DFT results

According to PW91, CoNi2Si6 in P-3m1, #164 has an electronic DOS in a window of about ±0.2 eV centered on the Fermi energy of 0.205 states/eV per atom.